Simulation summary

optB88-vdW run on InAl3As2Sb2 (P3m1) (remark: doubtful: it includes the strain energy of another functional's geometry) finished: E_f = -0.3 eV/atom
HSE run on Mg2YAu (Cmcm) (remark: doubtful: it includes the strain energy of another functional's geometry) finished: E_f = -0.5 eV/atom
GGA-PBEsol run on Fe5CoRh2 (I4/mmm) finished: E_f = 0.0 eV/atom
HSE run on In4BiSb3O8 (R-3m) (remark: doubtful: it includes the strain energy of another functional's geometry) finished: E_f = -1.1 eV/atom